When Cs2MnF4 (space group I4/mmm) is calculated with PBEsol, the energy of formation is -2.58 eV/atom. We ran PBEsol on monoclinic FeRuSr2O6 (space group C2/m) and found that its lattice constant a is 9.443 Å, its lattice constant b is 5.455 Å, its lattice constant c is 5.496 Å, its density is 6.176 g/cm³, its mean distance to the nearest neighbour is 2.045 Å and its β of the conventional cell is 125.6 °. We ran MACE-MPA-0 (machine-learned potential) on tetragonal Sn4CoFe4 (space group I4/m) and found that its elastic constant C44 is 18.94 GPa, its Poisson's ratio (Hill average) is 0.367, its longitudinal speed of sound in a polycrystal is 3.186 km/s, its transverse speed of sound in a polycrystal is 1.458 km/s and its elastic Debye temperature is 186.4 K. We ran vdW-DF-C09 on rhombohedral Bi2CaLi2Na2 (space group R-3m) and found that its elastic constant C33 is 43.86 GPa, its elastic constant C44 is 17.26 GPa, its Poisson's ratio (Hill average) is 0.204, its longitudinal speed of sound in a polycrystal is 3.309 km/s, its transverse speed of sound in a polycrystal is 2.019 km/s and its elastic Debye temperature is 223.5 K. When Sr2TaNbN2O4 (space group I4) is calculated with PBEsol, the volume is 13.0 Å³/atom. We ran PBEsol on orthorhombic Ti5Co6Ta (space group Cmmm) and found that its volume is 12.9 Å³/atom. We ran PET-MAD-S 1.6+D3(BJ) (machine-learned potential) on orthorhombic InMg2NaSe4 (space group Aem2) and found that its energy of formation is -1.20 eV/atom. We ran PBEsol on hexagonal AgPt2La3Mg3 (space group P-62m) and found that its computed band gap is 0.00 eV.